DFT results

Task: estimate the PBEsol result for the band of the O-H stretch of weakly hydrogen-bonded OH bonded to Si (3 modes per cell) at the reacting site before the step O-HfBr3* + H2O → O-HfBr2(OH)* + HBr (earlier: HfBr4 binds at O-H and loses Br as HBr) on α-cristobalite SiO$_{2}$(101) surface with 4.9 single silanol groups per nm² (1.6 nm² cell).
Answer: mean length of the stretching bonds 0.979 Å